{"compound": "Pt₃Ni₄Cu", "space_group": "I4/mmm", "method": "rVV10", "lowest Γ-point phonon frequency excluding acoustic modes (imaginary reported as negative) [cm-1]": 84.27}
{"compound": "Mn₇Fe", "space_group": "I4/mmm", "method": "SevenNet-0 (machine-learned potential)", "lowest Γ-point phonon frequency excluding acoustic modes (imaginary reported as negative) [cm-1]": 74.08}
{"compound": "IBrCl2", "space_group": "P-1", "method": "PET-MAD-S 1.6+D3(BJ) (machine-learned potential)", "lowest Γ-point phonon frequency excluding acoustic modes (imaginary reported as negative) [cm-1]": 40.68}
{"compound": "NiCu₆", "space_group": "C2/m", "method": "MACE-MPA-0 (machine-learned potential)", "lowest Γ-point phonon frequency excluding acoustic modes (imaginary reported as negative) [cm-1]": 104.5}
{"compound": "Mg₂GeSiO₆", "space_group": "Cc", "method": "rigid-ion Morse (force field)", "lowest Γ-point phonon frequency excluding acoustic modes (imaginary reported as negative) [cm-1]": 108.3}
{"compound": "Ba₂ScBiO₆", "space_group": "Fm3̄m", "method": "MACE-MPA-0 (machine-learned potential)", "lowest Γ-point phonon frequency excluding acoustic modes (imaginary reported as negative) [cm-1]": -61.78}
{"compound": "C₆H₁₆Cu₂N₂O₁₂", "space_group": "P1̄", "system": "external pressure of 1 GPa", "method": "MACE-MPA-0+D3(BJ) (machine-learned potential)", "lowest Γ-point phonon frequency excluding acoustic modes (imaginary reported as negative) [cm-1]": 53.79}
{"compound": "K2NaZnF6", "space_group": "I4/m", "method": "GGA-PBEsol", "lowest Γ-point phonon frequency excluding acoustic modes (imaginary reported as negative) [cm-1]": 21.86}
{"compound": "TaLi5Zn4", "space_group": "P4/mmm", "method": "GGA-PBEsol", "lowest Γ-point phonon frequency excluding acoustic modes (imaginary reported as negative) [cm-1]": 35.61}
{"compound": "AgInSn", "space_group": "C2/m", "method": "GGA-PBEsol", "lowest Γ-point phonon frequency excluding acoustic modes (imaginary reported as negative) [cm-1]": 34.84}
{"compound": "titanium monosilicide (TiSi)", "space_group": "Cmmm", "system": "+1.5% [001] uniaxial strain, lateral dimensions fixed", "method": "r²SCAN", "lowest Γ-point phonon frequency excluding acoustic modes (imaginary reported as negative) [cm-1]": 139.0}
{"compound": "Hf2FeN", "space_group": "P63/mmc", "method": "PET-OMat-S (machine-learned potential)", "lowest Γ-point phonon frequency excluding acoustic modes (imaginary reported as negative) [cm-1]": 42.36}
{"compound": "Ge5STe4", "space_group": "R-3m", "method": "SevenNet-l3i5 (machine-learned potential)", "lowest Γ-point phonon frequency excluding acoustic modes (imaginary reported as negative) [cm-1]": -102.7}
{"compound": "1T-platinum diselenide", "system": "+2.25% (0001) biaxial strain", "method": "r2SCAN+D3(BJ)", "lowest Γ-point phonon frequency excluding acoustic modes (imaginary reported as negative) [cm-1]": 168.4}
{"compound": "Ti2GaAl3", "space_group": "R-3m", "method": "PET-MAD-S 1.6 (machine-learned potential)", "lowest Γ-point phonon frequency excluding acoustic modes (imaginary reported as negative) [cm-1]": 85.10}
{"compound": "sodium niobate (NaNbO₃)", "space_group": "Pm3̄m", "system": "external pressure of 4 GPa", "method": "GGA-PBEsol", "lowest Γ-point phonon frequency excluding acoustic modes (imaginary reported as negative) [cm-1]": -158.4}
{"compound": "CH₃Cl", "space_group": "P2₁/c", "system": "external pressure of 4 GPa", "method": "DFT-LDA", "lowest Γ-point phonon frequency excluding acoustic modes (imaginary reported as negative) [cm-1]": 63.34}
{"compound": "Zn5S2SeTe2", "space_group": "Cm", "method": "PET-OMAD-S (machine-learned potential)", "lowest Γ-point phonon frequency excluding acoustic modes (imaginary reported as negative) [cm-1]": 47.43}
{"compound": "Mo₆SnPb", "space_group": "P4/mmm", "method": "PET-MAD-S 1.6 (machine-learned potential)", "lowest Γ-point phonon frequency excluding acoustic modes (imaginary reported as negative) [cm-1]": 46.55}
{"compound": "Y₃RuGa₃Ge₂", "space_group": "P6̄2m", "method": "PET-MAD-S 1.6 (machine-learned potential)", "lowest Γ-point phonon frequency excluding acoustic modes (imaginary reported as negative) [cm-1]": 111.1}
{"compound": "ZrAgSi2", "space_group": "P4/nmm", "method": "HSE", "lowest Γ-point phonon frequency excluding acoustic modes (imaginary reported as negative) [cm-1]": 67.87}
{"compound": "InGa6Sb4As3", "space_group": "R3m", "method": "PET-OMat-S (machine-learned potential)", "lowest Γ-point phonon frequency excluding acoustic modes (imaginary reported as negative) [cm-1]": 25.39}
{"compound": "Al₂GaPAs₂", "space_group": "Imm2", "method": "GGA-PBEsol", "lowest Γ-point phonon frequency excluding acoustic modes (imaginary reported as negative) [cm-1]": 90.70}
{"compound": "Fe₄InGaN₂", "space_group": "P6̄m2", "method": "MACE-MPA-0 (machine-learned potential)", "lowest Γ-point phonon frequency excluding acoustic modes (imaginary reported as negative) [cm-1]": 57.35}
{"compound": "gallium antimonate (GaSbO₄)", "space_group": "C2/m", "method": "PET-OMat-S (machine-learned potential)", "lowest Γ-point phonon frequency excluding acoustic modes (imaginary reported as negative) [cm-1]": 102.2}
{"compound": "Y₃Au₂Cd₃", "space_group": "P6̄2m", "method": "PET-OMat-S (machine-learned potential)", "lowest Γ-point phonon frequency excluding acoustic modes (imaginary reported as negative) [cm-1]": 50.69}
{"compound": "M-niobium(V) oxide", "system": "+2% [110] uniaxial strain, lateral dimensions fixed", "method": "GGA-PBEsol", "lowest Γ-point phonon frequency excluding acoustic modes (imaginary reported as negative) [cm-1]": -42.48}
{"compound": "In2ScAl2N5", "space_group": "I-4m2", "method": "PET-OMAD-S (machine-learned potential)", "lowest Γ-point phonon frequency excluding acoustic modes (imaginary reported as negative) [cm-1]": 83.98}
{"compound": "NiGa₂P₃", "space_group": "Cm", "method": "PET-OMat-S (machine-learned potential)", "lowest Γ-point phonon frequency excluding acoustic modes (imaginary reported as negative) [cm-1]": 68.17}
{"compound": "Li₂RhGa", "space_group": "F4̄3m", "system": "+2.4% (001) biaxial strain", "method": "DFT-LDA", "lowest Γ-point phonon frequency excluding acoustic modes (imaginary reported as negative) [cm-1]": 182.6}
{"compound": "Hf₃Co₂V₂Si₅", "space_group": "Pmm2", "method": "SevenNet-0 (machine-learned potential)", "lowest Γ-point phonon frequency excluding acoustic modes (imaginary reported as negative) [cm-1]": -101.2}
{"compound": "U2PdC2", "space_group": "I4/mmm", "method": "GGA-PBEsol", "lowest Γ-point phonon frequency excluding acoustic modes (imaginary reported as negative) [cm-1]": 89.87}